DFT results

Q: What does HSE06 give for the lithium–fluorine complex (Li_Ga–F_O) in monoclinic Ga2O3 (charge +1, spin 1, on the Ga site with 4 O at a mean 1.84 Å and the O site with 3 Ga at a mean 1.91 Å, about Cs symmetry, nucleus: Ga with 4 O at 1.82 to 1.89 Å, 1.89 Å from the atom with the most spin, mean of 2 alike) (remark: the isotropic part lacks core polarization)?
A: The ⁶⁹Ga A-tensor eigenvalue of least magnitude is -38.1 MHz, the intermediate-magnitude principal value of the ⁶⁹Ga hyperfine tensor is -39.6 MHz and the largest-magnitude principal value of the ⁶⁹Ga hyperfine tensor is -40.4 MHz.